Simulation summary

CaHo2ZrN4 in #119 / DFT (r2SCAN) / formation energy from the elements -1.81 eV atom⁻¹
CaIn2Bi in P4mm / r2SCAN+rVV10 / formation energy from the elements -0.47 eV atom⁻¹